Calculated properties

Q: What does DFT-r2SCAN give for an Au dopant on a Zn site (AuZn) in zinc oxide (ZnO) (total magnetization (μB): 0 for q = +1, 1 for q = 0) (remark: one vibration describes it poorly; such values missed their lab check)?
A: The ħΩ (charge +1, +1/0 configuration coordinate) is 34 meV and the ħΩ (charge 0, +1/0 configuration coordinate) is 40 meV.

Q: What does DFT-r2SCAN give for a Li dopant on a Ga site next to a B dopant on a Ga site (LiGa–BGa) in gallium nitride (GaN) (total magnetization (μB): 0 for q = 0, 1 for q = -1) (remark: the same atoms are lower as another defect; the spin is unsure; one charge would lose its carrier to a band; one vibration describes it poorly; such values missed their lab check)?
A: The ħΩ (charge 0, 0/-1 configuration coordinate) is 46 meV and the ħΩ (charge -1, 0/-1 configuration coordinate) is 52 meV.